TlInMnSnI6 (No. 146)
functional: LAK
net moment: 0.50 μB per atom

Fe4Ir2GaSn (P-4m2)
functional: LAK
net moment: 1.52 μB per atom

MnCrB4 (No. 191)
functional: HSE06
net moment: 0.90 μB per atom

Co4Pd4Pt5 (No. 87)
functional: vdW-DF
net moment: 0.82 μB per atom

RbPrS2 (No. 166)
functional: LDA
net moment: 0.50 μB per atom

UAl2 (No. 227), [001] axis strained uniaxially by +2.4%
functional: WC
net moment: 0.80 μB per atom

FeIr2Co (No. 59)
functional: MS-B86bl
net moment: 0.85 μB per atom

MgMnTeO6 (P312)
functional: PBEsol+SOC
remark: not the ground state
net moment: 0.33 μB per atom

TiMnCoGa (No. 216), -1.6% (001) biaxial strain
functional: PBEsol
net moment: 0.23 μB per atom

Na2NiCl5 (I4mm)
functional: HSE06
remark: doubtful: it relaxed to a cell whose proportions differ from the given one's by over 8%
net moment: 0.12 μB per atom

Zr2TiVS8 (P-3m1), at 1 GPa
functional: r2SCANh
net moment: 0.08 μB per atom

Mo2Co4PtGeSi4 (No. 107)
functional: MS1
net moment: 0.31 μB per atom

Ti4Cr3C2N5 (No. 160), using the Hf4Cr3C2N5 cell parameters
functional: rMS-RPBEl
net moment: 0.56 μB per atom

TlNiAlF6 (No. 149), +3.6% (0001) biaxial strain
functional: RS-DDH
net moment: 0.22 μB per atom

ScIrCoGe (No. 216)
functional: v2-sregTM
net moment: 0.26 μB per atom

CrOs3Al2 (No. 65)
functional: PBEsol
net moment: 0.12 μB per atom